formula; space group; system; theory; remark; result
Bi1 C2 Sc4; R-3m, No. 166; -; N12; -; electronic DOS in a window of about ±0.4 eV centered on the Fermi energy 0.611 states/eV per atom
Ca2ZrPd9; P4/mmm; neutral Pd interstitial, 24-atom cell; DFT-r2SCAN; -; electronic DOS in a window of about ±0.4 eV centered on the Fermi energy 0.567 states/eV per atom
C1 Hf6 N6 Zr1; R3m, No. 160; point defect V(Hf)⁰ (site 3 of 6), 42-site supercell; rev-vdW-DF2; -; electronic DOS in a window of about ±0.4 eV centered on the Fermi energy 0.237 states/eV per atom
Ag1 Ti2; I4/mmm, No. 139; point defect Sn(Ti), 1 in every 18 substituted; DFT-r2SCAN; -; electronic DOS in a window of about ±0.4 eV centered on the Fermi energy 0.733 states/eV per atom
C14 Laves phase KNa2; -; point defect Na(i)⁰, 36-site supercell; DFT-PBEsol; -; electronic DOS in a window of about ±0.4 eV centered on the Fermi energy 0.565 states/eV per atom
PdNb2S6; C2/m; Mo substituting for Nb, 1 in 6; rVV10; -; electronic DOS in a window of about ±0.4 eV centered on the Fermi energy 0.217 states/eV per atom
MgIn7; Fm-3m; Ca substituting for Mg, 1 in 4; DFT-r2SCAN; doubtful; electronic DOS in a window of about ±0.4 eV centered on the Fermi energy 0.491 states/eV per atom
FeSi-type PdAl; -; point defect Co(Pd), 1 in every 16 substituted; r2SCAN+rVV10; -; electronic DOS in a window of about ±0.4 eV centered on the Fermi energy 0.320 states/eV per atom
Ni2 Si3 V1; P-4m2, No. 115; point defect Mo(V), 1 in every 4 substituted; optB88-vdW; -; electronic DOS in a window of about ±0.4 eV centered on the Fermi energy 0.637 states/eV per atom
Nb1 Pd12 Sb2 Zr1; I4/mmm, No. 139; -; DFT-HSE06; -; "electronic DOS in a window of about ±0.4 eV centered on the Fermi energy 0.357 states/eV per atom; E_mix (ref. ZrPd6Sb and NbPd6Sb, both P4/mmm) -1.582 meV atom⁻¹"
MnFeBr4; R-3m; Te substituting for Br (next to 3 Mn), 1 in 16; rVV10; -; "electronic DOS in a window of about ±0.4 eV centered on the Fermi energy 0.568 states/eV per atom; spin polarization near the Fermi level -51.58 %; total magnetic moment per cell 34.82 μ_B; highest spin magnetic moment among all atomic sites 4.502 μ_B"
NbCo3; Fmmm; -; DFT-r2SCAN; -; "electronic DOS in a window of about ±0.4 eV centered on the Fermi energy 0.889 states/eV per atom; spin polarization near the Fermi level -62.63 %; highest spin magnetic moment among all atomic sites 1.269 μ_B"
La2In3Al; Fmmm; Zr substituting for La (14-fold site), 1 in 12; optB88-vdW; -; electronic DOS in a window of about ±0.4 eV centered on the Fermi energy 0.527 states/eV per atom
Nb3 Te4; P63/m, No. 176; point defect Au(Nb), 16.7% Au-doped; TASK; -; electronic DOS in a window of about ±0.4 eV centered on the Fermi energy 0.394 states/eV per atom
YbAs (ytterbium arsenide); Fm-3m, No. 225; -; HSE12s; -; electronic DOS in a window of about ±0.4 eV centered on the Fermi energy 0.911 states/eV per atom
Ta3Pd7Au2; I4/mmm; neutral Ta vacancy (next to 12 Pd), 24-atom cell; r2SCAN+rVV10+SOC; -; electronic DOS in a window of about ±0.4 eV centered on the Fermi energy 0.512 states/eV per atom